Computed values

DFT-r2SCAN run on SrIrO3 (space group #167) finished: abs(m_spin) on Ir (SOC) = 0.27 μB
r2SCAN + SOC run on Na2S·5H2O (space group Cmcm), holes (remark: The holes are so heavy that they may hop rather than move in bands, which the calculation assumes) finished: maximum S²σ/τ at 600 K = 17 ×10¹⁰ W/(m K² s), maximum S²σ/τ at 900 K = 15 ×10¹⁰ W/(m K² s)
r2SCAN + SOC run on Fe2MnGa (space group #139) finished: m_orb(Fe) for M ∥ c = 0.053 μB, m_orb(Mn) for M ∥ c = 0.011 μB, orbital contribution to the Fe magnetic moment with spins oriented along the a axis = 0.053 μB, orbital contribution to the Mn magnetic moment with spins oriented along the a axis = 0.013 μB
r2SCAN with HSE06 band edges run on MoO3 (space group #33), W(Mo) defect, in the growth that favours it most finished: energy of formation for net charge 0 with the electron chemical potential at the VBM = 0.07 eV